First-principles data

Formula & Space group & System & Functional & Remark & Result & experiment \\
\hline
(001) Ti$_{2}$WSi$_{6}$ surface & C222 & 12.9 Å thick & r2SCAN & - & work function 3.7 eV & - \\
(110) tetragonal molybdenum digermanide surface & - & 11.8 Å thick & PBEsol & doubtful: it includes the strain energy of another functional's geometry & specific surface energy 1.9 J m-2 & - \\
Pb$_{3}$S$_{2}$Se & P$\bar{1}$ & S-site Br (site 3 of 3), 1/12 substitution & r2SCAN & - & computed widest gap in the density of states around E$_{F}$ 0.693 eV; computed energy gap between occupied and unoccupied states 0.000 eV & - \\
ZnHgB$_{4}$C$_{2}$Si$_{2}$ & Pm & - & PET-MAD-S 1.6 (machine-learned potential) & - & E$_{f}$ 0.4 eV per atom & - \\
(11$\bar{2}$0) hexagonal close-packed yttrium surface & - & 7.2 Å thick & LDA & - & near-Fermi-level density of states (DOS, window half-width ≈ 0.2 eV) 1.857 states/eV per atom & - \\
Cs2ZnCdCl3Br3 & P3m1 & - & PBE0 & - & computed E$_{g}$ 5.3 eV & - \\
MoP$_{2}$ (molybdenum diphosphide) & Cmc2$_{1}$ & (010) surface, 5.6 Å thick & PBEsol & - & near-Fermi-level density of states (DOS, window half-width ≈ 0.2 eV) 0.599 states/eV per atom & - \\
Al3P2As & - & (100) film, about 8 Å thick ({110} on the underlying cubic axes), with N for the outermost As & optB86b-vdW & - & EA 4.1 eV & - \\
Sc$_{2}$GaN$_{3}$ & Cmc2$_{1}$ & - & PBEsol & - & E$_{f}$ -1.4 eV per atom & - \\
Ti$_{2}$HfCN$_{2}$ & Imm2 & neutral vacant N site (site 2 of 2), 30-site supercell & PBEsol & - & near-Fermi-level density of states (DOS, window half-width ≈ 0.4 eV) 0.335 states/eV per atom & - \\
HAl5O8 & P63mc & - & rSCAN & - & computed widest gap in the density of states around E$_{F}$ 5.942 eV; computed energy gap between occupied and unoccupied states 5.942 eV & - \\
Zr$_{2}$GeSiO$_{8}$ & I$\bar{4}$ & neutral O self-interstitial, 24-atom simulation cell, with respect to the elemental phases & PBE & doubtful: it includes the strain energy of another functional's geometry & defect formation energy 2.8 eV & - \\
VNbCN & P3m1 & neutral Nb vacancy, under -1.5% of biaxial strain in the (0001) plane, 36-atom cell & PBEsol & - & mean outward relaxation of the nearest neighbours around the defect 0.039 Å; maximum atomic displacement in the host lattice 0.071 Å & - \\
CdI2-type MgBr2 & P-3m1 & S substituting for Br, under -0.5% of biaxial strain in the (0001) plane, 1 in 18 & PBE+D3(BJ) & - & total magnetization of the cell 0.999 Bohr magnetons; maximum local spin moment 0.447 Bohr magnetons & - \\
gamma-silicon nitride & - & Si-site Al (4-fold site), 1/12 substitution & PET-OMat-S (machine-learned potential) & - & ΔE$_{sub}$ 0.9 eV & - \\
tetragonal tin monoxide & - & 2D sheet, 3 layers thick & r²SCAN+rVV10 & - & ionization energy 4.4 eV & SnO (P4/nmm): ionisation energy = 4.65 eV (film, p-type, measured in air, photoelectron spectroscopy in air) \\